Calculated properties

NaCl-type ZnTe by SCAN (remark: doubtful: it includes the strain energy of another functional's geometry) => energy relative to zinc blende 337.6 meV/atom
B1 MgSe by DFT (LDA) => energy relative to zinc blende -54.74 meV/atom
NiAs-type MgTe by DFT (r2SCAN) => energy relative to zinc blende 60.04 meV/atom
ZnSe (space group P42/mnm) by rSCAN => energy relative to zinc blende 53.66 meV/atom
SiGe (space group P-6m2) by rSCAN => energy relative to zinc blende 8.27 meV/atom
wurtzite GaP by MS-B86bl => energy relative to zinc blende 8.00 meV/atom
BAs (space group P6₃/mmc) by WC (remark: doubtful: it includes the strain energy of another functional's geometry) => energy relative to zinc blende 954.0 meV/atom
wurtzite BeSe (space group P63mc) by r2SCAN+rVV10 => energy relative to zinc blende 7.54 meV/atom
wurtzite GaAs by DFT (PBEsol) => energy relative to zinc blende 10.91 meV/atom
rock-salt AlAs (space group Fm3̄m) by MACE-MPA-0 (machine-learned potential) => energy relative to zinc blende 271.1 meV/atom
wurtzite BeO (space group P63mc) by WC => energy relative to zinc blende -7.10 meV/atom
α-HgS by r2SCAN+D3(BJ) => energy relative to zinc blende -33.94 meV/atom
wurtzite GaSb (space group P6₃mc) by WC (remark: doubtful: it includes the strain energy of another functional's geometry) => energy relative to zinc blende 13.09 meV/atom
wurtzite CdO by PET-OMAD-S (machine-learned potential) => energy relative to zinc blende -12.02 meV/atom
wurtzite BP by PET-OMat-S (machine-learned potential) => energy relative to zinc blende 13.23 meV/atom
InP (space group P6̄m2) by PET-OMAD-S (machine-learned potential) => energy relative to zinc blende 340.5 meV/atom